HSE06 hybrid DFT predicts that Al on Si's site next to interstitial Ni in diamond cubic Si [Fd-3m] (charge 0, spin 1/2, about Cs symmetry, nucleus: Si with 4 Si at 2.34 to 2.36 Å, 4.48 Å from the atom with the most spin, mean of 2 alike) has a ∫(ρ↑ − ρ↓) dV over the atom's Voronoi cell of 0.016 electrons, a site-projected net spin of s character (PAW sphere) of 0.001 electrons, a site-projected net spin of p character (PAW sphere) of 0.004 electrons and an atomic d spin population ρd (PAW sphere) of 0.002 electrons.